{"formula": "BiTaS2", "sg": "R-3m", "xc": "SCAN", "near-Fermi-level density of states (DOS, window half-width ≈ 0.2 eV) [states/eV per atom]": 0.575, "mean magnitude of the group velocity on the Fermi surface [10⁵ m/s]": 4.649}